## O vacancy with added 2 H near the interface of HfO2/SiO2 on Si(001), depth 0.1 Å into a-SiO₂ above interface 1, the upper Si(001) face
DFT (r2SCAN) results
remark: one site in one model; not checked against measurements
ΔE_rxn for passivation (ref. molecular H₂, EF at Si midgap, neg. = exothermic): -0.12 eV

## amorphous indium gallium zinc oxide with an atomic ratio of In:Ga:Zn = 3:2:1, O atom (neighbours Ga at 1.91 Å (which has 5 O), In at 2.10 Å (6 O), In at 2.18 Å (6 O), In at 2.20 Å (6 O)), defect-free quenched configuration #5, spectral broadening 1 eV, measured ZnO peak used as the energy calibration standard
LAK with a full core hole on r2SCAN geometries results
remark: such values missed their lab check; a learned potential made the glass
O K-edge absorption threshold (taken at a cross-section of 0.25 Mb): 532.26 eV
O K-edge absorption centroid position in the 528–548 eV window: 539.04 eV
O K-edge NEXAFS peak position (1st of 3): 534.2 eV
hν at the 2nd of 3 O K-edge absorption maxima: 539.1 eV
hν at O K-edge XAS peak 3 of 3: 542.6 eV

## densified amorphous SiO2, reaction Si-O + NH3 → Si-NH2 + H-O of one molecule with one Si-O bond, at one 1.62 Å bond picked as typical, with the attacked Si bonded to 4 O, and the leaving O to 2 Si at an angle of 125° to the bond
rev-vdW-DF2 on r2SCAN+rVV10 geometries results
remark: the same calculation in r2SCAN+rVV10 missed its lab check on reaction energies; the glass is a bond-switching model; other bonds change too
product-state energy with the free molecule plus empty glass as the zero of energy (negative = more stable): 1.23 eV

## Ge(100)-(2×1):I with one I per dimer atom, etch step (*Ge)2(*GeI)GeI + HI(g) → (*Ge)2GeI2 + *GeHI (HI breaking the Ge-Ge dimer bond), 1.28 nm² supercell
r2SCAN+rVV10 results
change in zero-point energy from the adsorbed reactant to the transition state: -0.08 eV
vibrational zero-point correction to the saddle-point energy relative to the infinitely separated reactants: -0.07 eV
ZPE correction to the reactant adsorption energy: 0.02 eV
ΔZPE of reaction, from isolated reactants to product: 0.06 eV

## TiRu [Pm3̄m, cubic], vacancy-assisted germanium migration, replacing titanium, with a titanium-site vacancy as its partner
optB86b-vdW on r2SCAN geometries results
remark: the same calculation in r2SCAN missed its lab check; an upper bound
diffusion activation energy at constant vacancy concentration: 2.66 eV

## In interstitial near the amorphous Al₂O₃/amorphous InGa₃Zn₂O₈ interface, 4.9 Å from interface 2 in a-Al₂O₃, bonded to 5 O for q = +3 and to 2 O for q = +1
hybrid DFT (HSE06) results
remark: one site in one model; includes a wider rearrangement of the stack; the defect moves or rebonds away from this site; this method missed its lab check
effective Hubbard correlation energy U of the defect at charge +2: -0.25 eV

## Ni₂Si [Pnma, orthorhombic], vacancy-assisted aluminum migration, at a Ni lattice site with a paired Ni vacancy, cell axes ordered b < a < c, rich limits bounded by the pure elements or by spontaneously forming vacancies, no competing compounds included
DFT (r2SCAN) results
remark: this method missed its lab check; diffusion in real samples may be far faster
activation energy for diffusion including vacancy formation in the nickel-rich limit: 2.35 eV
activation energy for diffusion including vacancy formation in the silicon-rich limit: 1.56 eV

## bcc Ta Σ3 (112)[11̄0] symmetric tilt grain boundary containing Cu solute, solute concentration at the boundary of 1 atom/0.80 nm²
RPBE results
remark: only its sign in r2SCAN was checked against measurements
Rice-Wang embrittlement energy per solute atom, signed negative for embrittlers and positive for cohesion enhancers, solute at its lowest-energy site on either fracture surface: -1.35 eV